Crystal; Symmetry; Functional; Calculated E_g [eV]
trigonal Sr3SeS2; #164; HSE06 hybrid DFT; 3.20
tetragonal Sr2Pd4Zn3Al; #115; r2SCAN meta-GGA; 0.00
rhombohedral SnClF3; #148; HSE06 hybrid DFT; 3.78
monoclinic C18H10S2; #14; HSE06 hybrid DFT; 2.63
SrAu2; I41/amd; HSE06 hybrid DFT; 0.00
Ba3SrS4; Cmmm; HSE06 hybrid DFT; 3.13
rhombohedral RbIrCl6; #166; HSE06 hybrid DFT; 1.14
monoclinic LaNiPuS4; #11; HSE06 hybrid DFT; 0.00
orthorhombic PbCuScSe2S; #63; HSE06 hybrid DFT; 2.05
tetragonal FeAl3Si2; #108; HSE06 hybrid DFT; 0.00
triclinic Te2S3Cl; #2; HSE06 hybrid DFT; 1.69
tetragonal MgRuBi; #129; r2SCAN meta-GGA; 0.00
Ca2LaIrO6; P21/c; HSE06 hybrid DFT; 1.24
tetragonal YBi2O4F; #123; HSE06 hybrid DFT; 2.31
triclinic Mn5OF11; #1; r²SCAN+U; 0.47
trigonal Rb3Cu2PdBr9; #164; HSE06 hybrid DFT; 0.00
Li4CeY3Se8; R-3m; r2SCAN meta-GGA; 0.68
trigonal K2AgRhCl6; #164; HSE06 hybrid DFT; 2.83
monoclinic ordered Mg0.5Zn0.5Te; #8; HSE06 hybrid DFT; 2.53
monoclinic Ba4GeSI2; #10; HSE06 hybrid DFT; 0.31
orthorhombic YMgInSe3; #63; HSE06 hybrid DFT; 2.23
monoclinic LaMnN3; #12; r2SCAN meta-GGA; 0.99
monoclinic Ca2PaPuN4; #10; HSE06 hybrid DFT; 0.00
tetragonal BaAc2Mn2O7; #139; r²SCAN+U; 0.00